Computed values

| compound | space group | functional | remark | electron effective mass [electron masses] |
|---|---|---|---|---|
| SrPbTi2SnO8 | Cm | r2SCAN-L | doubtful | 4.34 |
| RaSnO3 | Pm-3m | r2SCAN+D3(BJ)-ATM | - | 0.16 |
| Ba2Sr2Ti2Se5S3 | P1 | PBEsol | - | 1.10 |
| Sr2CdO2ClBr | I4mm | PBEsol+D3 | - | 0.31 |
| AgZnPO4 | I-4 | r2SCAN | - | 0.44 |
| GaAlBAs3 | C2221 | TASK | - | 0.31 |
| magnesium zinc selenide (MgZnSe2) | Pmc21 | r2SCAN | - | 0.18 |
| calcium scandium niobium oxide (Ca2ScNbO6) | Fm-3m | r2SCAN | - | 0.61 |
| Y2In2SeS5 | Cm | r2SCAN+D3(BJ)-ATM | - | 0.22 |
| barium strontium hafnium oxide (Ba2SrHf2O7) | I4/mmm | HLE16 | - | 0.64 |
| cesium cadmium zinc arsenide (CsCdZn3As3) | Pmm2 | r2SCAN+rVV10 | doubtful: the gap is so narrow that the bands may be inverted | 0.22 |
| In3Al3As5Sb | Cm | HSE06 | - | 0.08 |
| GeSi4C5 | I-4m2 | PBEsol | doubtful | 0.29 |
| Mg2Sn2GeO8 | C2 | r2SCAN+D3(BJ)-ATM | - | 0.32 |
| beryllium zinc selenide (Be4ZnSe5) | R3m | r2SCAN | - | 0.36 |
| Ca4SiGe | R-3m | PBEsol | - | 0.37 |
| strontium yttrium silver telluride (SrYAgTe3) | Cmcm | LDA | - | 0.64 |
| lanthanum indium fluoride (LaInF6) | Fm-3m | HSE06 | - | 0.68 |
| magnesium lead selenide (Mg3PbSe4) | I-42m | rMS-RPBEl | doubtful | 0.54 |
| strontium calcium titanium nitride (SrCaTi2N4) | P4mm | PBEsol | doubtful | 0.22 |
| NaLa2InTe4 | P2/m | PBEsol | doubtful: the gap is so narrow that the bands may be inverted | 0.52 |
| Cd2GaPN4 | Pmn21 | PBEsol | - | 0.22 |
| Al3GaS4Se2 | Cm | r2SCAN | - | 0.47 |
| magnesium indium lead chloride (MgIn2PbCl6) | R3 | PBEsol | doubtful | 0.64 |